Calculated properties

Q: What does LAK ΔSCF on r2SCAN geometries give for a Hf atom (bonded to 7 O at 2.08 to 2.26 Å; 5.5 Å into the monoclinic HfO2(010) from the electrode's outer plane) in a stack of TiN(001)/m-HfO₂(010)/TiN(001) stack with 7.5 extra O atoms per nm² (remark: atoms' shifts narrowly missed their lab check; one small model of the interface; the oxide's binding energies are probably too high)?
A: The Hf 4f binding energy relative to gas-phase HfF₄ (solid referenced to the Fermi level, gas to the vacuum level) is -8.31 eV.